Simulation summary

Mn_6 cluster on monolayer MoTe2, lowest flat-lying form by r²SCAN+rVV10 → shortest Mn-Mn distance within the cluster 2.65 Å, shortest distance to a surface Te atom 2.77 Å, net Bader charge on the cluster 1.78 e, net Hirshfeld spin moment on the cluster 0.1 μB, adhesion energy against the free cluster frozen in this shape (positive if bound) 4.04 eV
a 6-atom Mn cluster on bare β-Si3N4(0001), lowest flat-lying form by r²SCAN+rVV10 (remark: the program warned about an electronic state; the surface is metastable, as it has a lower form; the flat form isn't level) → shortest Mn-Mn distance within the cluster 2.58 Å, shortest distance to a surface N atom 1.96 Å, net Bader charge on the cluster 4.17 e, net Hirshfeld spin moment on the cluster 0.3 μB, adhesion energy against the free cluster frozen in this shape (positive if bound) 17.78 eV
Mn_4 on TiN(111):O, with O in all sites of the next N layer, lowest heaped or upright form by r²SCAN+rVV10 (remark: an idealized termination) → shortest Mn-Mn distance within the cluster 2.68 Å, shortest distance to a surface O atom 2.06 Å, net Bader charge on the cluster 2.91 e, net Hirshfeld spin moment on the cluster 10.7 μB, adhesion energy against the free cluster frozen in this shape (positive if bound) 6.74 eV
a 3-atom Mn cluster on bare TiC(100), lowest flat-lying form by r²SCAN+rVV10 → shortest Mn-Mn distance within the cluster 2.55 Å, shortest distance to a surface C atom 1.98 Å, net Bader charge on the cluster 1.07 e, net Hirshfeld spin moment on the cluster 3.5 μB, adhesion energy against the free cluster frozen in this shape (positive if bound) 6.11 eV